compound, space group, case, functional, remark, result
hexagonal WO3, P6/mmm, "Sc substituting for W, 1 in 6", TASK, -, net spin moment of the cell 3 μB; largest spin moment on one atom 0.291 μB
Hf₂MoO₆, C2/m, "vanadium on the Hf site, 25% V doping", EV93, "doubtful: the moment doesn't fit the electron count, so bands are partly filled on this k-mesh", net spin moment of the cell 3.541 μB; largest spin moment on one atom 1.448 μB
Ba₂CdPoO₆, Fm3̄m, "N on the O site (NO), sublattice concentration 1/24", LDA, -, net spin moment of the cell 1.074 μB; largest spin moment on one atom 0.556 μB
NaRhSe2, R-3m, "Ni substituting for Rh, 1 in 7", LDA, -, net spin moment of the cell 0.998 μB; largest spin moment on one atom 0.491 μB
chalcopyrite zinc tin phosphide, I4̄2d, "Mo on the Sn site (MoSn), sublattice concentration 1/10", LDA, -, net spin moment of the cell 0.000 μB; largest spin moment on one atom 0.000 μB
lithium cyanide, Pnma, "Mg on the Li site (MgLi), sublattice concentration 1/16", TASK, -, net spin moment of the cell 1 μB; largest spin moment on one atom 0.086 μB
NaSrLaBr6, P3, "neutral Na interstitial, 27-atom cell", r²SCAN, -, net spin moment of the cell 1 μB; largest spin moment on one atom 0.289 μB
X1-LSO, -, "Hf on the Lu site (HfLu) (site 2 of 2), sublattice concentration 1/8", PBEsol, -, net spin moment of the cell 1 μB
KH₃O₂, P2₁/c, "neutral H vacancy (VH) (site 1 of 3), supercell of 24 atoms", LDA, -, net spin moment of the cell 1 μB; largest spin moment on one atom 0.576 μB
Cs₂AgCl, Cmcm, "neutral Cl vacancy (VCl), supercell of 40 atoms", HSEsol, -, net spin moment of the cell 1 μB; largest spin moment on one atom 0.011 μB
Cd₃HgZn₂Se₆, Cm, "neutral Cd vacancy (VCd) (site 2 of 3), supercell of 36 atoms", DD-PBE0, doubtful, net spin moment of the cell 2 μB
thortveitite-type scandium disilicate, -, "Cu on the Si site (CuSi), 25% Cu doping", r²SCAN, -, net spin moment of the cell 3 μB; largest spin moment on one atom 1.101 μB